DFT results

Co4GePt (P-6m2), on the lattice of Co4GeSi by r2SCAN → DOS within ~0.2 eV of EF 0.799 states/eV per atom, spin polarization near EF -56.42 %, largest local spin magnetic moment μ_spin 1.865 μ_B
GeGa2Te4 (I-4m2) by LDA → DOS within ~0.2 eV of EF 0.558 states/eV per atom
1T-RhTe2 (P-3m1), +1.2% biaxial strain in the (0001) plane by PBE → DOS within ~0.2 eV of EF 0.539 states/eV per atom, average Fermi velocity 6.432 10⁵ m/s, E_strained − E_unstrained 3.095 meV per atom, average in-plane normal stress (+ tensile, − compressive) 1.403 GPa
WMo (Ama2), under biaxial strain of -0.8% in the (010) plane by optB88-vdW → DOS within ~0.2 eV of EF 0.434 states/eV per atom
BaSrSi4 (P-3m1) by LDA (VWN) → DOS within ~0.2 eV of EF 0.272 states/eV per atom
VWSe4, ultrathin sheet by WC → DOS within ~0.2 eV of EF 0.609 states/eV per atom
Pd2Ge (P63/mmc) by PBE → DOS within ~0.2 eV of EF 0.558 states/eV per atom
Rh (Fm-3m) by vdW-DF-C09 → DOS within ~0.2 eV of EF 1.288 states/eV per atom, average Fermi velocity 6.145 10⁵ m/s, Voigt–Reuss–Hill shear modulus 169.5 GPa, VRH Young's modulus 426.2 GPa, elastic stiffness coefficient c11 459.0 GPa, elastic stiffness coefficient c12 209.2 GPa; vs expt.: shear modulus 153 GPa, Young's modulus 386.4 GPa (fcc), C11 413 GPa (single crystal), C12 194 GPa (fcc, 300 K)
ZrCoH2 (Cmmm) by TPSS → DOS within ~0.2 eV of EF 0.479 states/eV per atom
Hf2ZrTi2N5 (Cm), +2.4% biaxial strain in the (010) plane, other dimensions held by PBE → DOS within ~0.2 eV of EF 0.420 states/eV per atom, average in-plane normal stress (+ tensile, − compressive) 13.04 GPa
Mn3Co3Sn2 (P-4m2), under biaxial strain of -1.6% in the (001) plane by PBE → DOS within ~0.2 eV of EF 0.975 states/eV per atom, spin polarization near EF -59.06 %, largest local spin magnetic moment μ_spin 3.112 μ_B
SnSi5 (P3m1), lattice parameters set to GeSi5 values by PBEsol → DOS within ~0.2 eV of EF 0.116 states/eV per atom, Voigt–Reuss–Hill shear modulus 41.74 GPa, VRH Young's modulus 111.1 GPa, elastic stiffness coefficient c11 164.6 GPa, elastic stiffness coefficient c12 90.91 GPa, elastic stiffness coefficient c13 69.40 GPa
ZrWTi2C4 (R-3m) by LDA (VWN) → DOS within ~0.2 eV of EF 0.286 states/eV per atom
HfZrAl6 (I4mm) by RPBE → DOS within ~0.2 eV of EF 0.279 states/eV per atom
InBNSb (P3m1), under biaxial strain of +2.4% in the (0001) plane by LDA (VWN) → DOS within ~0.2 eV of EF 0.144 states/eV per atom
ZnAl (Cm) by r2SCAN → DOS within ~0.2 eV of EF 0.297 states/eV per atom
HgBiO2 (P63/mmc), at a pressure of 6 GPa by PBEsol → DOS within ~0.2 eV of EF 0.535 states/eV per atom
TiCoCuAl (Pmmm), lattice parameters set to TiCoPtAl values by PBE → DOS within ~0.2 eV of EF 0.935 states/eV per atom, average Fermi velocity 2.864 10⁵ m/s, largest local spin magnetic moment μ_spin 0.002 μ_B
Si3GeSn2 (Imm2), under uniaxial strain of +1.5% in the [010] direction by PBE → DOS within ~0.2 eV of EF 0.110 states/eV per atom, E_strained − E_unstrained 1.598 meV per atom, uniaxial tensile stress (negative in compression) 1.240 GPa
TaNbC2 (P-6m2) by PBE → DOS within ~0.2 eV of EF 0.435 states/eV per atom, average Fermi velocity 6.148 10⁵ m/s
Ta2N (P-3m1), -3.6% uniaxial strain along [0001] by PBEsol → DOS within ~0.2 eV of EF 0.344 states/eV per atom, average Fermi velocity 6.851 10⁵ m/s, E_strained − E_unstrained 16.66 meV per atom, uniaxial tensile stress (negative in compression) -11.66 GPa
NbV2In (Ama2), under biaxial strain of -1.5% in the (001) plane by PBEsol → DOS within ~0.2 eV of EF 1.182 states/eV per atom
PbSiGe2 (P-4m2), on the lattice of SnSiGe2 by PBE (remark: doubtful) → DOS within ~0.2 eV of EF 0.076 states/eV per atom
LiSnTeSe (R3m) by PBE → DOS within ~0.2 eV of EF 0.329 states/eV per atom, average Fermi velocity 6.090 10⁵ m/s